Calculated properties

* ZrRhPdCu in F-43m: DFT (r2SCAN) imaginary part of the interband dielectric function at 0.5 eV 54, imaginary part of the interband dielectric function at 0.75 eV 38, imaginary part of the interband dielectric function at 1 eV 36, imaginary part of the interband dielectric function at 1.25 eV 30, imaginary part of the interband dielectric function at 1.5 eV 26, imaginary part of the interband dielectric function at 2 eV 20
* TiCo4Si2 in P42/mnm: DFT (r2SCAN) imaginary part of the interband dielectric function at 0.5 eV 59, imaginary part of the interband dielectric function at 0.75 eV 44, imaginary part of the interband dielectric function at 1 eV 35, imaginary part of the interband dielectric function at 1.25 eV 34, imaginary part of the interband dielectric function at 1.5 eV 31, imaginary part of the interband dielectric function at 2 eV 28
* CoNiP6 in C2/m: DFT (r2SCAN) imaginary part of the interband dielectric function at 0.5 eV 27, imaginary part of the interband dielectric function at 0.75 eV 11, imaginary part of the interband dielectric function at 1 eV 8.0, imaginary part of the interband dielectric function at 1.25 eV 6.8, imaginary part of the interband dielectric function at 1.5 eV 6.5, imaginary part of the interband dielectric function at 2 eV 11
* Cu2AuZn3 in Cmmm: DFT (r2SCAN) imaginary part of the interband dielectric function at 0.5 eV 76, imaginary part of the interband dielectric function at 0.75 eV 22, imaginary part of the interband dielectric function at 1 eV 8.3, imaginary part of the interband dielectric function at 1.25 eV 4.3, imaginary part of the interband dielectric function at 1.5 eV 4.1, imaginary part of the interband dielectric function at 2 eV 9.0
* MgAg4Au in C2/m: DFT (r2SCAN) imaginary part of the interband dielectric function at 3 eV 3.5, imaginary part of the interband dielectric function at 5 eV 3.8
* La5Ru2Sb in I4/mcm: DFT (r2SCAN) imaginary part of the interband dielectric function at 3 eV 17, imaginary part of the interband dielectric function at 5 eV 6.5
* niggliite (PtSn): DFT (r2SCAN) imaginary part of the interband dielectric function at 0.5 eV 7.4, imaginary part of the interband dielectric function at 0.75 eV 9.4, imaginary part of the interband dielectric function at 1 eV 12, imaginary part of the interband dielectric function at 1.25 eV 17, imaginary part of the interband dielectric function at 1.5 eV 22, imaginary part of the interband dielectric function at 2 eV 11
* Hf3NiIr2GaAl2 in Amm2: DFT (r2SCAN) imaginary part of the interband dielectric function at 3 eV 19, imaginary part of the interband dielectric function at 5 eV 14
* CaCu8Sb4 in I4/m: DFT (r2SCAN) imaginary part of the interband dielectric function at 3 eV 16, imaginary part of the interband dielectric function at 5 eV 6.8
* Au2ZrGe in P4/mmm: DFT (r2SCAN) imaginary part of the interband dielectric function at 0.5 eV 64, imaginary part of the interband dielectric function at 0.75 eV 47, imaginary part of the interband dielectric function at 1 eV 40, imaginary part of the interband dielectric function at 1.25 eV 33, imaginary part of the interband dielectric function at 1.5 eV 31, imaginary part of the interband dielectric function at 2 eV 26
* Mg3Cu8Ge in R3m: DFT (r2SCAN) imaginary part of the interband dielectric function at 3 eV 9.2, imaginary part of the interband dielectric function at 5 eV 5.2
* Ba2RhAg in P21/m: DFT (r2SCAN) imaginary part of the interband dielectric function at 0.5 eV 32, imaginary part of the interband dielectric function at 0.75 eV 28, imaginary part of the interband dielectric function at 1 eV 23, imaginary part of the interband dielectric function at 1.25 eV 20, imaginary part of the interband dielectric function at 1.5 eV 19, imaginary part of the interband dielectric function at 2 eV 17
* Ca2Pd4Ge3Si in P-4m2: DFT (r2SCAN) imaginary part of the interband dielectric function at 0.5 eV 43, imaginary part of the interband dielectric function at 0.75 eV 59, imaginary part of the interband dielectric function at 1 eV 36, imaginary part of the interband dielectric function at 1.25 eV 33, imaginary part of the interband dielectric function at 1.5 eV 20, imaginary part of the interband dielectric function at 2 eV 10
* LiYbPd2Sn4 in Amm2: DFT (r2SCAN) imaginary part of the interband dielectric function at 3 eV 13, imaginary part of the interband dielectric function at 5 eV 7.2
* K2AgCu2Cl6 in C2/m: r2SCAN+U+rVV10 imaginary part of the interband dielectric function at 0.5 eV 5.5, imaginary part of the interband dielectric function at 0.75 eV 2.7, imaginary part of the interband dielectric function at 1 eV 1.2, imaginary part of the interband dielectric function at 1.25 eV 0.67, imaginary part of the interband dielectric function at 1.5 eV 1.0, imaginary part of the interband dielectric function at 2 eV 0.68
* Ni7Sb3 in C2/m: DFT (r2SCAN) imaginary part of the interband dielectric function at 3 eV 10, imaginary part of the interband dielectric function at 5 eV 12
* Sr4Cu2Al3 in C2/m: DFT (r2SCAN) imaginary part of the interband dielectric function at 3 eV 6.5, imaginary part of the interband dielectric function at 5 eV 3.7
* MnPdTe2 in R3m: r2SCAN+rVV10 imaginary part of the interband dielectric function at 3 eV 4.2, imaginary part of the interband dielectric function at 5 eV 7.2
* YMgPdPt in F-43m: DFT (r2SCAN) imaginary part of the interband dielectric function at 3 eV 4.8, imaginary part of the interband dielectric function at 5 eV 5.8
* Y3Rh2Ga3 in Cmcm: DFT (r2SCAN) imaginary part of the interband dielectric function at 3 eV 10, imaginary part of the interband dielectric function at 5 eV 6.6
* zinc-blende CrN: DFT (r2SCAN) imaginary part of the interband dielectric function at 0.5 eV 0.00, imaginary part of the interband dielectric function at 0.75 eV 1.5, imaginary part of the interband dielectric function at 1 eV 6.6, imaginary part of the interband dielectric function at 1.25 eV 24, imaginary part of the interband dielectric function at 1.5 eV 36, imaginary part of the interband dielectric function at 2 eV 15
* V3Cr2Rh in P4/mmm: DFT (r2SCAN) imaginary part of the interband dielectric function at 3 eV 28, imaginary part of the interband dielectric function at 5 eV 10
* Ag7Sb in Fm-3m: DFT (r2SCAN) imaginary part of the interband dielectric function at 3 eV 5.7, imaginary part of the interband dielectric function at 5 eV 3.6
* BaPd2InSn in P4/nmm: DFT (r2SCAN) imaginary part of the interband dielectric function at 0.5 eV 56, imaginary part of the interband dielectric function at 0.75 eV 46, imaginary part of the interband dielectric function at 1 eV 46, imaginary part of the interband dielectric function at 1.25 eV 35, imaginary part of the interband dielectric function at 1.5 eV 20, imaginary part of the interband dielectric function at 2 eV 9.3
* La2Sc4Si3O2 in I4/mmm: DFT (r2SCAN) imaginary part of the interband dielectric function at 0.5 eV 26, imaginary part of the interband dielectric function at 0.75 eV 19, imaginary part of the interband dielectric function at 1 eV 15, imaginary part of the interband dielectric function at 1.25 eV 15, imaginary part of the interband dielectric function at 1.5 eV 14, imaginary part of the interband dielectric function at 2 eV 13
* TiVSi in Pnma: DFT (r2SCAN) imaginary part of the interband dielectric function at 0.5 eV 58, imaginary part of the interband dielectric function at 0.75 eV 38, imaginary part of the interband dielectric function at 1 eV 30, imaginary part of the interband dielectric function at 1.25 eV 29, imaginary part of the interband dielectric function at 1.5 eV 26, imaginary part of the interband dielectric function at 2 eV 20
* Zr2RhGe2 in C2/m: DFT (r2SCAN) imaginary part of the interband dielectric function at 3 eV 14, imaginary part of the interband dielectric function at 5 eV 11
* LaCu2Sb2O4S2 in I4/mmm: r2SCAN+rVV10 imaginary part of the interband dielectric function at 0.5 eV 8.5, imaginary part of the interband dielectric function at 0.75 eV 0.55, imaginary part of the interband dielectric function at 1 eV 0.86, imaginary part of the interband dielectric function at 1.25 eV 1.9, imaginary part of the interband dielectric function at 1.5 eV 1.7, imaginary part of the interband dielectric function at 2 eV 3.3
* Ba2Cu7Al12 in P-6: DFT (r2SCAN) imaginary part of the interband dielectric function at 0.5 eV 119, imaginary part of the interband dielectric function at 0.75 eV 75, imaginary part of the interband dielectric function at 1 eV 60, imaginary part of the interband dielectric function at 1.25 eV 38, imaginary part of the interband dielectric function at 1.5 eV 31, imaginary part of the interband dielectric function at 2 eV 28
* Ta5W4Pt in P4/mmm: DFT (r2SCAN) imaginary part of the interband dielectric function at 3 eV 17, imaginary part of the interband dielectric function at 5 eV 19
* ZrPd12Bi3 in P4/mmm: DFT (r2SCAN) imaginary part of the interband dielectric function at 3 eV 14, imaginary part of the interband dielectric function at 5 eV 7.6
* TiMn2 Laves phase: DFT (r2SCAN) imaginary part of the interband dielectric function at 0.5 eV 38, imaginary part of the interband dielectric function at 0.75 eV 42, imaginary part of the interband dielectric function at 1 eV 44, imaginary part of the interband dielectric function at 1.25 eV 44, imaginary part of the interband dielectric function at 1.5 eV 37, imaginary part of the interband dielectric function at 2 eV 27